Calculated properties

Q: What does EAM (force field) give for Au7Cu2 (P-31m)?
A: The lowest optical phonon at the zone centre (negative if imaginary) is 45.62 cm⁻¹.

Task: estimate the MACE-MPA-0 (machine-learned potential) result for Ba2OsAs2 (I4/mmm).
Answer: lowest optical phonon at the zone centre (negative if imaginary) 21.48 cm⁻¹

Task: estimate the DFT-HSE06 result for CoSnAl₂ (Cmcm).
Answer: lowest optical phonon at the zone centre (negative if imaginary) 76.21 cm⁻¹

Task: estimate the DFT-PBEsol result for LuLi₆Se₈ (Fm3̄m).
Answer: lowest optical phonon at the zone centre (negative if imaginary) -128.1 cm⁻¹

Task: estimate the DFT-PBEsol result for Lu₂Pd₅B₄ (Fmmm).
Answer: lowest optical phonon at the zone centre (negative if imaginary) -52.50 cm⁻¹

Q: What does PET-MAD-S 1.6 (machine-learned potential) give for Zn₅SnSe₄Te₂ (Pmm2)?
A: The lowest optical phonon at the zone centre (negative if imaginary) is -150.9 cm⁻¹.

Q: What does PET-OMat-S (machine-learned potential) give for MnFe₆Ga₆ (Immm)?
A: The lowest optical phonon at the zone centre (negative if imaginary) is 43.00 cm⁻¹.

Task: estimate the MACE-MPA-0 (machine-learned potential) result for CrCo₂ (Pnma).
Answer: lowest optical phonon at the zone centre (negative if imaginary) 120.4 cm⁻¹

Task: estimate the PBEsol+D3 result for Ga₃NAs₂ (I4̄m2).
Answer: lowest optical phonon at the zone centre (negative if imaginary) 59.49 cm⁻¹

Task: estimate the DFT-PBEsol result for Co₂CuAl₄ (I4/mmm).
Answer: lowest optical phonon at the zone centre (negative if imaginary) 68.30 cm⁻¹

Q: What does DFT-r2SCAN give for WPt₇ (Fm3̄m)?
A: The lowest optical phonon at the zone centre (negative if imaginary) is 12.82 cm⁻¹.

Q: What does SevenNet-l3i5+D3(BJ) (machine-learned potential) give for Sr4Zr3O10 (I4/mmm)?
A: The lowest optical phonon at the zone centre (negative if imaginary) is -66.85 cm⁻¹.

Task: estimate the DFT-PBEsol result for CsSe₃Cl (R3m).
Answer: lowest optical phonon at the zone centre (negative if imaginary) -54.56 cm⁻¹

Q: What does PET-MAD-S 1.6+D3(BJ) (machine-learned potential) give for CuCd2GaS4 (I-42m)?
A: The lowest optical phonon at the zone centre (negative if imaginary) is 58.73 cm⁻¹.

Q: What does CHGNet 0.3.0+D3(BJ) (machine-learned potential) give for C6H10N2O4 (Ibam) (at 1.5 GPa)?
A: The lowest optical phonon at the zone centre (negative if imaginary) is 46.84 cm⁻¹.

Q: What does PET-OMat-S (machine-learned potential) give for Nb₂P₃ (C2/m)?
A: The lowest optical phonon at the zone centre (negative if imaginary) is 82.81 cm⁻¹.

Task: estimate the DFT-PBEsol result for SrMg₂NiF₈ (P2/m).
Answer: lowest optical phonon at the zone centre (negative if imaginary) 37.41 cm⁻¹

Q: What does MACE-MPA-0 (machine-learned potential) give for Rb2MnI4 (I4/mmm) (remark: not the ground state)?
A: The lowest optical phonon at the zone centre (negative if imaginary) is 26.06 cm⁻¹.

Task: estimate the DFT-r2SCAN result for HoFe₃Zn₂ (P6/mmm).
Answer: lowest optical phonon at the zone centre (negative if imaginary) 49.34 cm⁻¹

Q: What does PET-OMat-S (machine-learned potential) give for Ti4Ni5Ga (P4/mmm)?
A: The lowest optical phonon at the zone centre (negative if imaginary) is 58.85 cm⁻¹.

Task: estimate the EAM (force field) result for Ni2Ag3 (I4/mmm).
Answer: lowest optical phonon at the zone centre (negative if imaginary) 76.96 cm⁻¹

Q: What does DFT-PBEsol give for BaLaTi2C5 (P4/mmm)?
A: The lowest optical phonon at the zone centre (negative if imaginary) is 107.7 cm⁻¹.

Q: What does PET-OMAD-S (machine-learned potential) give for Nb₄Al₃ (P6/mmm)?
A: The lowest optical phonon at the zone centre (negative if imaginary) is 118.6 cm⁻¹.

Q: What does DFT-PBEsol give for MnAu₅Ag₂ (I4/mmm)?
A: The lowest optical phonon at the zone centre (negative if imaginary) is 58.90 cm⁻¹.